Simulation summary

| Crystal | Case | Functional | Remark | Zn 2p3/2 core-level binding energy (CLBE, from the surface's pre-adsorption vacuum level, aligned to one measured peak) [eV] |
|---|---|---|---|---|
| clean surface of InGaZnO4 in the amorphous phase | surface Zn atom (bonded to 3 O, and to N of the adsorbate; 1.4 Å below the adsorbate-free surface's top heavy atom) beside intact adsorbed Ta(NMe2)5, adsorption density 0.86 nm⁻² | HSE06 ΔSCF on r2SCAN+rVV10 geometries | its lab check passed, but had no case like this; one small patch, and a learned potential made the glass; partly dissociated, with a bond stretched by over 18%; its calibration, in a metal, may not carry over; at best metastable, as a reacted form is lower; a bond of the surface opens | 1026.98 |